With hybrid DFT (HSE06), we obtain for the Be_Al–Li_Al complex in wurtzite aluminum nitride (No. 186) (lowest formation energy configuration for each q) (remark: the pair may not be bound; not checked against measurements) an ε(-1/-2) − E_VBM at ΔV/V = -1.5% (hydrostatic) of 1.593 eV, an ε(-1/-2) − E_VBM at ΔV/V = +1.5% (hydrostatic) of 1.580 eV, a defect level E(-1/-2) − Ev, (001) biaxial strain of -2% of 1.722 eV, a defect level E(-1/-2) − Ev, (001) biaxial strain of +2% of 1.420 eV, an ε(-1/-2) − E_VBM for the lowest-energy orientation under [100] uniaxial stress at -1% strain of 1.619 eV and an ε(-1/-2) − E_VBM for the lowest-energy orientation under [100] uniaxial stress at +1% strain of 1.564 eV.
With hybrid DFT (HSE06), we obtain for the Mg_Al–Zr_Al complex in α-alumina (lowest formation energy configuration for each q) (remark: the supercell may bias an open shell's anisotropy; not checked against measurements) an ε(0/-1) − E_VBM at ΔV/V = -1.5% (hydrostatic) of 6.637 eV, an ε(0/-1) − E_VBM at ΔV/V = +1.5% (hydrostatic) of 6.520 eV, a defect level E(0/-1) − Ev, (001) biaxial strain of -2% of 6.635 eV, a defect level E(0/-1) − Ev, (001) biaxial strain of +2% of 6.285 eV, an ε(0/-1) − E_VBM for the lowest-energy orientation under [100] uniaxial stress at -1% strain of 6.585 eV and an ε(0/-1) − E_VBM for the lowest-energy orientation under [100] uniaxial stress at +1% strain of 6.518 eV.
Calculations on the As_Si–Mg_Si complex in 4H-silicon carbide (lowest formation energy configuration for each q) with hybrid DFT (HSE06) (remark: not checked against measurements) yield an ε(0/-1) − E_VBM at ΔV/V = -1.5% (hydrostatic) of 0.861 eV, an ε(0/-1) − E_VBM at ΔV/V = +1.5% (hydrostatic) of 0.853 eV, a defect level E(0/-1) − Ev, (001) biaxial strain of -2% of 0.847 eV, a defect level E(0/-1) − Ev, (001) biaxial strain of +2% of 0.722 eV, an ε(0/-1) − E_VBM for the lowest-energy orientation under [100] uniaxial stress at -1% strain of 0.829 eV and an ε(0/-1) − E_VBM for the lowest-energy orientation under [100] uniaxial stress at +1% strain of 0.836 eV.
Calculations on the S_O–Oᵢ complex in α-quartz silica (No. 154) (lowest formation energy configuration for each q) with hybrid DFT (HSE06) (remark: the supercell may bias an open shell's anisotropy; not checked against measurements) yield an ε(+1/0) − E_VBM at ΔV/V = -1.5% (hydrostatic) of 2.372 eV, an ε(+1/0) − E_VBM at ΔV/V = +1.5% (hydrostatic) of 2.336 eV, a defect level E(+1/0) − Ev, (001) biaxial strain of -2% of 2.343 eV, a defect level E(+1/0) − Ev, (001) biaxial strain of +2% of 2.344 eV, an ε(+1/0) − E_VBM for the lowest-energy orientation under [100] uniaxial stress at -1% strain of 2.381 eV and an ε(+1/0) − E_VBM for the lowest-energy orientation under [100] uniaxial stress at +1% strain of 2.385 eV.
With hybrid DFT (HSE06), we obtain for the Pd_Sn defect in rutile tin dioxide (No. 136) (lowest formation energy configuration for each q) (remark: the supercell may bias an open shell's anisotropy; not checked against measurements) an ε(+1/0) − E_VBM at ΔV/V = -1.5% (hydrostatic) of 0.227 eV, an ε(+1/0) − E_VBM at ΔV/V = +1.5% (hydrostatic) of 0.246 eV, a defect level E(+1/0) − Ev, (001) biaxial strain of -2% of 0.304 eV, a defect level E(+1/0) − Ev, (001) biaxial strain of +2% of 0.195 eV, an ε(+1/0) − E_VBM under [100] uniaxial stress at -1% strain of 0.243 eV and an ε(+1/0) − E_VBM under [100] uniaxial stress at +1% strain of 0.232 eV.
With hybrid DFT (HSE06), we obtain for the Al_Si–P_Si complex in sinoite (disilicon dinitride oxide) (lowest formation energy configuration for each q) (remark: the supercell may bias an open shell's anisotropy; not checked against measurements) an ε(+1/0) − E_VBM at ΔV/V = -1.5% (hydrostatic) of 0.231 eV, an ε(+1/0) − E_VBM at ΔV/V = +1.5% (hydrostatic) of 0.174 eV, a defect level E(+1/0) − Ev, (001) biaxial strain of -2% of 0.333 eV, a defect level E(+1/0) − Ev, (001) biaxial strain of +2% of 0.141 eV, an ε(+1/0) − E_VBM under [100] uniaxial stress at -1% strain of 0.219 eV and an ε(+1/0) − E_VBM under [100] uniaxial stress at +1% strain of 0.181 eV.
With hybrid DFT (HSE06), we obtain for the La_Hf–Mg_Hf complex in ordered Hf₀.₅Zr₀.₅O₂ (No. 7) (chemically ordered alloy, most stable configuration at every charge state) (remark: the pair may not be bound; its two charges lie on unlike sites or axes; not checked against measurements) an ε(-1/-3) − E_VBM at ΔV/V = -1.5% (hydrostatic) of 1.782 eV, an ε(-1/-3) − E_VBM at ΔV/V = +1.5% (hydrostatic) of 1.704 eV, a defect level E(-1/-3) − Ev, (001) biaxial strain of -2% of 1.863 eV, a defect level E(-1/-3) − Ev, (001) biaxial strain of +2% of 1.645 eV, an ε(-1/-3) − E_VBM under [100] uniaxial stress at -1% strain of 1.762 eV and an ε(-1/-3) − E_VBM under [100] uniaxial stress at +1% strain of 1.714 eV.
Calculations on the Cd_Ga–Fᵢ complex in hexagonal gallium nitride (lowest formation energy configuration for each q) with hybrid DFT (HSE06) (remark: the pair may not be bound; not checked against measurements) yield an ε(-1/-2) − E_VBM at ΔV/V = -1.5% (hydrostatic) of 1.254 eV, an ε(-1/-2) − E_VBM at ΔV/V = +1.5% (hydrostatic) of 1.229 eV, a defect level E(-1/-2) − Ev, (001) biaxial strain of -2% of 1.245 eV, a defect level E(-1/-2) − Ev, (001) biaxial strain of +2% of 1.122 eV, an ε(-1/-2) − E_VBM for the lowest-energy orientation under [100] uniaxial stress at -1% strain of 1.210 eV and an ε(-1/-2) − E_VBM for the lowest-energy orientation under [100] uniaxial stress at +1% strain of 1.210 eV.
Calculations on Ca on Ga's site next to Li on Ga's site in β-Ga2O3 (C2/m) (in its lowest form at each charge) with hybrid DFT (HSE06) (remark: the supercell may bias an open shell's anisotropy; not checked against measurements) yield an ε(0/-1) − E_VBM at ΔV/V = -1.5% (hydrostatic) of 1.609 eV, an ε(0/-1) − E_VBM at ΔV/V = +1.5% (hydrostatic) of 1.697 eV, a defect level E(0/-1) − Ev, (001) biaxial strain of -2% of 1.668 eV, a defect level E(0/-1) − Ev, (001) biaxial strain of +2% of 1.598 eV, an ε(0/-1) − E_VBM under [100] uniaxial stress at -1% strain of 1.643 eV and an ε(0/-1) − E_VBM under [100] uniaxial stress at +1% strain of 1.661 eV.
With hybrid DFT (HSE06), we obtain for the Ba_Hf–N_O complex in monoclinic hafnium oxide (lowest formation energy configuration for each q) (remark: the supercell may bias an open shell's anisotropy; not checked against measurements) an ε(+2/-1) − E_VBM at ΔV/V = -1.5% (hydrostatic) of 2.022 eV, an ε(+2/-1) − E_VBM at ΔV/V = +1.5% (hydrostatic) of 1.968 eV, a defect level E(+2/-1) − Ev, (001) biaxial strain of -2% of 2.065 eV, a defect level E(+2/-1) − Ev, (001) biaxial strain of +2% of 1.998 eV, an ε(+2/-1) − E_VBM under [100] uniaxial stress at -1% strain of 2.004 eV and an ε(+2/-1) − E_VBM under [100] uniaxial stress at +1% strain of 1.983 eV.
With hybrid DFT (HSE06), we obtain for the Ga_As defect in zincblende gallium arsenide (lowest formation energy configuration for each q) an ε(-1/-2) − E_VBM at ΔV/V = -1.5% (hydrostatic) of 0.745 eV, an ε(-1/-2) − E_VBM at ΔV/V = +1.5% (hydrostatic) of 0.726 eV, a (-1/-2) transition level above the valence band maximum under -2% biaxial (001) in-plane strain, for the lowest-energy orientation of 0.736 eV, a (-1/-2) transition level above the valence band maximum under +2% biaxial (001) in-plane strain, for the lowest-energy orientation of 0.637 eV, an ε(-1/-2) − E_VBM for the lowest-energy orientation under [110] uniaxial stress at -1% strain of 0.722 eV and an ε(-1/-2) − E_VBM for the lowest-energy orientation under [110] uniaxial stress at +1% strain of 0.717 eV.
Calculations on the N_P–V_Ga complex in cubic gallium phosphide (lowest formation energy configuration for each q) with hybrid DFT (HSE06) (remark: not checked against measurements) yield an ε(-1/-2) − E_VBM at ΔV/V = -1.5% (hydrostatic) of 0.761 eV, an ε(-1/-2) − E_VBM at ΔV/V = +1.5% (hydrostatic) of 0.777 eV, a (-1/-2) transition level above the valence band maximum under +2% biaxial (001) in-plane strain, for the lowest-energy orientation of 0.636 eV, an ε(-1/-2) − E_VBM for the lowest-energy orientation under [110] uniaxial stress at -1% strain of 0.701 eV and an ε(-1/-2) − E_VBM for the lowest-energy orientation under [110] uniaxial stress at +1% strain of 0.748 eV.